Formula, Symmetry, System, Functional, Lowest optical phonon frequency at Γ (imaginary shown as negative) [1/cm]
Ga2AlAs3, I-4m2, -2.4% biaxial strain in the (001) plane, r2SCAN, 77.37